Simulation summary

r2SCAN+D3(BJ) predicts that CuC2NH2Br (space group P-1) has a formation energy from the elements of -0.16 eV per atom.

BEEF-vdW predicts that Y₄VP₂Se (space group P2/m) has a formation energy from the elements of -0.99 eV per atom.

rev-vdW-DF2 gives Ta₃Ru₄Cu (space group Pmmm) (remark: doubtful: it includes the strain energy of another functional's geometry) a formation energy from the elements of -0.31 eV per atom.

PET-OMAD-S (machine-learned potential) gives CuSbN2 (space group I-42d) a formation energy from the elements of 0.49 eV per atom.

r2SCAN+D3(BJ) predicts that InGaS₂Se (space group Cmc2₁) has a formation energy from the elements of -0.83 eV per atom.

PBEsol gives In₄SSe₅ (space group C2/m) a formation energy from the elements of -0.45 eV per atom.

HSE06 gives Ca₃Ag₂Ga (space group P4/mmm) a formation energy from the elements of -0.31 eV per atom.

MACE-MPA-0+D3(BJ) (machine-learned potential) predicts that SnSi₃O₈ (space group P3) has a formation energy from the elements of -2.58 eV per atom.

revTPSS gives VWAgPt (space group Pmmm) a formation energy from the elements of 0.16 eV per atom.

optB88-vdW predicts that YAg4In (space group F-43m) has a formation energy from the elements of -0.24 eV per atom.

r2SCAN+D3(BJ) gives Rb₂Na₂SeTe (space group P4mm) a formation energy from the elements of -1.28 eV per atom.

MS2 gives BaCo2B2 (space group I4/mmm) (remark: doubtful: it includes the strain energy of another functional's geometry) a formation energy from the elements of -0.13 eV per atom.

PET-OMat-S (machine-learned potential) predicts that CuZr₂N (space group R3m) has a formation energy from the elements of -0.87 eV per atom.

r2SCAN+SOC predicts that Ti₆NbMoGe₄ (space group C2/m) (remark: doubtful: it includes the strain energy of another functional's geometry) has a formation energy from the elements of -0.54 eV per atom.

HSE06 gives MnPdCuGe₂ (space group I4̄m2) a formation energy from the elements of -0.14 eV per atom.

MACE-MPA-0 (machine-learned potential) predicts that YSc₂In₃TeS₅ (space group Cm) has a formation energy from the elements of -1.27 eV per atom.

PBEsol predicts that SrPtO₃ (space group P6₃mc) has a formation energy from the elements of -1.56 eV per atom.

LDA gives MoSn₃S₇Se (space group P3m1) (remark: doubtful: it includes the strain energy of another functional's geometry) a formation energy from the elements of -0.48 eV per atom.

HSE06 gives WCdInF₆ (space group P312) (remark: doubtful: the cells may be in different spin or electronic states, so their differences needn't come from the stated change) a formation energy from the elements of -1.96 eV per atom.

LDA predicts that Nb₃Co₂Mg₃ (space group P6̄2m) (remark: doubtful: it includes the strain energy of another functional's geometry) has a formation energy from the elements of 0.08 eV per atom.

r2SCAN gives ScSbS₂ (space group C2/c) a formation energy from the elements of -1.35 eV per atom.

AM05 predicts that GeAl₂O₄ (space group Ama2) (remark: doubtful: it includes the strain energy of another functional's geometry) has a formation energy from the elements of -2.36 eV per atom.

PBEsol predicts that CoPtGeSi (space group Pmc2₁) has a formation energy from the elements of -0.56 eV per atom.

PBEsol predicts that HfYB4 (space group Pmmm) has a formation energy from the elements of -0.84 eV per atom.

HSE06 predicts that AlIn5P6 (space group P-31m) has a formation energy from the elements of 0.00 eV per atom.

HSE06 predicts that PbGe3 (space group Cmcm) (remark: doubtful: it includes the strain energy of another functional's geometry) has a formation energy from the elements of 0.17 eV per atom.

PBEsol gives cubic Laves phase SrPt₂ a formation energy from the elements of -0.83 eV per atom.

MACE-MPA-0 (machine-learned potential) predicts that TiTaRuAl₃ (space group Amm2) has a formation energy from the elements of -0.36 eV per atom.

rev-vdW-DF2 gives CaScS2 (space group R-3m) a formation energy from the elements of -2.23 eV per atom.

r2SCAN predicts that LaTaNi₂Ge₂ (space group P3̄m1) has a formation energy from the elements of -0.63 eV per atom.

PBEsol predicts that Mg2Ga (space group P-62m) has a formation energy from the elements of -0.15 eV per atom. In the lab, Mg2Ga (P-62c) shows a formation enthalpy of -27.2 kJ/mol (derived from measured fusion and liquid mixing enthalpies, fusion and mixing calorimetry).

LDA predicts that YInSbAsO8 (space group I-4m2) (remark: doubtful: it includes the strain energy of another functional's geometry) has a formation energy from the elements of -2.14 eV per atom.